[PBEsol] InAsS2 (R-3m, no. 166) (remark: without LO-TO splitting): top zone-centre optical mode = 323 1/cm